Simulation summary

r²SCAN gives Zr5Ga2Si2 (Cmce) an electrons per atom (filled shells, Zr 4d) of 3.1, a band centre from the Fermi level (filled shells, Zr 4d) of -1.83 eV, an electrons per atom (filled shells, Ga 4s) of 1.2, a band centre from the Fermi level (filled shells, Ga 4s) of -6.38 eV, an electrons per atom (filled shells, Ga 4p) of 2.4 and a band centre from the Fermi level (filled shells, Ga 4p) of -1.89 eV. r2SCAN+rVV10 predicts that Sr5Sb2OS (P4/mmm) has an electrons per atom (filled shells, Sb 5s) of 1.8, a band centre from the valence band top (filled shells, Sb 5s) of -8.12 eV, an electrons per atom (filled shells, Sb 5p) of 5.0, a band centre from the valence band top (filled shells, Sb 5p) of -1.23 eV, an electrons per atom (filled shells, O 2p) of 5.4 and a band centre from the valence band top (filled shells, O 2p) of -3.20 eV.